1. amorphous-phase InGaZnO4, O atom (neighbours Ga at 1.85 Å (which has 4 O), Zn at 2.05 Å (4 O), In at 2.20 Å (5 O), Zn at 2.26 Å (4 O); 2.93 Å from the defect) at an O vacancy holding one H (charge +1; as H on metal; the missing O was bonded to 2 Ga and 1 Zn; nearest metals Ga at 1.9 Å, Zn at 2.4 Å, Ga at 2.9 Å, Ga at 3.0 Å and In at 3.5 Å): r2SCAN (remark: not checked against measurements; a learned potential made the glass; without the cell's charged background, about 0.2 eV higher per unit of positive charge; with the core hole its sign may differ) initial-state ΔBE(O 1s) vs. the O mean in the defect-free film 0.62 eV, O 1s binding energy shift in the initial-state approximation, relative to the same atom without the defect 0.50 eV